Computed values

PBEsol on HSE06 geometries predicts that a V_C-Ti_Si pair in 4H-silicon carbide (4H polytype, charge -1, spin 1/2, on the hexagonal site of C and the quasi-cubic site of Si, about Cs symmetry, nucleus: C with 4 Si at 1.86 to 1.89 Å, 3.61 Å from the atom with the most spin, mean of 2 alike) has a ¹³C Fermi contact term a of 5.40 MHz, a b(¹³C) (where A∥ = a + 2b) of 1.73 MHz and a Voronoi spin population of the atom of 0.015 electrons.